First-principles data

According to r²SCAN, an O vacancy with 2 H atoms added near the interface between orthorhombic Hf₀.₅Zr₀.₅O₂(100) and amorphous SiO₂ (5.7 Å into the amorphous SiO2 from interface 1) (remark: one site in one model; this method missed its lab check) has a r(Si-H) at charge +2 of 1.469 Å, a harmonic Si-H stretch wavenumber, charge state +2 of 2300 1/cm, an anharmonic Si-H stretch LVM frequency, charge state +2 of 2236 1/cm, a harmonic Si-D bond-stretching wavenumber, charge state q = +2 of 1655 1/cm and an anharmonically corrected Si-D stretch wavenumber for charge state +2 of 1621 1/cm.
According to r²SCAN, a Si dangling bond (backed by two Si and one Ge, a centre of the Pb family) with added H near the interface of SiO₂ on pseudomorphic Si₀.₇₅Ge₀.₂₅(001) with the in-plane lattice constant of Si (0.9 Å into the Si0.75Ge0.25 from interface 1) (remark: one site in one model; this method missed its lab check) has a r(Si-H) at charge 0 of 1.490 Å, a harmonic Si-H stretch wavenumber, charge state 0 of 2183 1/cm, an anharmonic Si-H stretch LVM frequency, charge state 0 of 2115 1/cm, a harmonic Si-D bond-stretching wavenumber, charge state q = 0 of 1570 1/cm and an anharmonically corrected Si-D stretch wavenumber for charge state 0 of 1535 1/cm.